Simulation summary

1. NbVW₂ (P2/m), +2.4% uniaxial strain along [010], other dimensions held: SevenNet-l3i5 (machine-learned potential) energy relative to the unstrained cell 8.261 meV/atom, uniaxial stress, positive in tension 6.782 GPa
2. HfGeO₄ (P4̄m2), at 3 GPa: r²SCAN (remark: doubtful) hole mass (harmonic mean over directions) 1.600 m_e
3. ordered Mg₀.₅Zn₀.₅O (Pmc2₁), +3% uniaxial strain along [100], other dimensions held: r²SCAN (remark: without LO-TO splitting) highest zone-center phonon frequency 533 cm-1
4. BaCa₂Sn₃O₉ (P4/mmm): PBE formation energy -2.10 eV/atom
5. Ga₂AlP₃ (C222): GFN1-xTB (tight binding) volume 22.1 Å³/atom
6. Ni₆BSi₂ (P6̄2m): PBE density of states within about 0.2 eV of the Fermi level 0.455 states/eV per atom
7. InSe, two-dimensional structure, -1.5% biaxial strain in its plane: PBE hole mass (harmonic mean over directions) 4.994 m_e, energy relative to the unstrained cell 3.291 meV/atom, mean in-plane stress, positive in tension -1.002 N/m
8. Co₃Ag (Pmmm): PW91 (remark: doubtful: it includes the strain energy of another functional's geometry) formation energy 0.31 eV/atom
9. La3Sn4 (Cmcm): PBE density of states within about 0.4 eV of the Fermi level 0.527 states/eV per atom
10. NaCl-type LaBi: PBEsol volume 35.2 Å³/atom
11. B-Nb₂O₅ (C2/c), -0.5% uniaxial strain along [100]: PBEsol mean electron effective mass 1.23 m_e; vs experiment: unstrained Nb2O5 (phase not stated): electron mass 3 m_e (density-of-states)
12. Ta₂NS (Amm2): PBE density of states within about 0.4 eV of the Fermi level 0.456 states/eV per atom
13. ordered TiS₀.₅Se₁.₅, two-dimensional structure, +1.5% uniaxial strain in its plane, at right angles to a shortest lattice vector, other dimensions held: r²SCAN (remark: doubtful) density of states within about 0.2 eV of the Fermi level 0.181 states/eV per atom
14. FeCoNi2 (Fm-3m): PBEsol lattice constant a 5.564 Å, density 8.951 g/cm³, mean distance to the nearest neighbour 2.409 Å
15. Ba₃HfSn₂O₉ (P4/mmm): SevenNet-l3i5 (machine-learned potential) shear modulus (Hill average) 93.15 GPa, Young's modulus (Hill average) 230.3 GPa
16. BaCaTi₂O₆ (P4/mmm): HSEsol calculated smallest direct gap 3.465 eV